We ran PBEsol on the (010) surface of Ca2In (Pnma) (5.3 Å film) and found that its E_surf is 0.60 J m-2. When the neutral point defect F_i in HgCd2S2Se (P3m1, No. 156) (24-atom cell, μi = μi(pure element)) is calculated with SevenNet-l3i5 (machine-learned potential), the ΔEf is -1.93 eV. When HgMg3Zn2S4Se2 (Cm) is calculated with r2SCAN, the ΔHf is -1.13 eV per atom. We ran LDA on the (100) LaTeF surface (P4/nmm, No. 129) (10.6 Å thick) (remark: doubtful: it includes the strain energy of another functional's geometry) and found that its E_surf is 0.79 J m-2. We ran PBEsol on Te substituting for As (site 1 of 2) in In2Al2AsSb3 (Pm) (1 in 4) (remark: doubtful: it includes the strain energy of another functional's geometry) and found that its substitution energy is 0.45 eV. When TaNbV2O8 (P-1) is calculated with PBE, the mean nearest-neighbour (NN) distance of vanadium for a coordination number of 6 is 2.020 Å. When the (0001) alpha-titanium surface (18.3 Å thick) is calculated with PBE (remark: doubtful: it includes the strain energy of another functional's geometry), the E_surf is 1.99 J m-2. In the lab, Ti (P63/mmc) shows a mean surface energy of 1.7 J/m². When Ni2Co3Ru (P3m1, No. 156) is calculated with PET-OMat-S (machine-learned potential), the lowest zone-center optical phonon frequency (negative if imaginary) is 77.19 1/cm. We ran PBEsol on Al3GaP3As (R3m, No. 160) (remark: doubtful: it includes the strain energy of another functional's geometry) and found that its ΔHf is -0.49 eV per atom. When Mg4CdCuO6 (P2/m) is calculated with HSEsol, the theoretical occupied-unoccupied gap is 2.982 eV and the maximum local spin moment is 0.698 Bohr magnetons. When the (11-20) AlTlPAs surface (P3m1, No. 156) (12.3 Å thick) is calculated with PBE, the EA is 4.25 eV. When the (110) RuTiO4 surface (I4_1md, No. 109) (9.3 Å thick) is calculated with PBEsol, the average DOS within approximately ±0.2 eV of the Fermi level is 0.595 states/eV per atom.